Calculated properties

Within r²SCAN+rVV10, monoclinic C12H8CuN10 (P21/c) is found to have an enthalpy of formation of 0.2 eV atom⁻¹. Within r2SCAN, cubic Mn22CoC6 (Fm-3m) is found to have an enthalpy of formation of 0.0 eV atom⁻¹. Within r²SCAN+rVV10, monoclinic In6IBr5 (C2/m) is found to have an enthalpy of formation of -0.6 eV atom⁻¹. triclinic RbAsClF3 (P-1) was studied in r2SCAN, where its enthalpy of formation equals -2.3 eV atom⁻¹.